First-principles data

P_Si at the abrupt SiO2/Si(110) interface (0.8×10¹⁴ per cm²) was studied in r2SCAN meta-GGA (remark: a nearly equal site gives another shift; includes band bending; an idealized interface; this method failed its lab check), where its dopant-induced potential step at the SiO2/Si interface (positive when SiO2 bands rise relative to Si) equals -0.45 eV.
SiO2/Si(001):B_Si, interface site, graded model (0.42×10¹⁴ per cm²) was studied in r2SCAN meta-GGA (remark: a nearly equal site gives another shift; includes band bending; an idealized interface; this method failed its lab check), where its dopant-induced potential step at the SiO2/Si interface (positive when SiO2 bands rise relative to Si) equals 0.36 eV.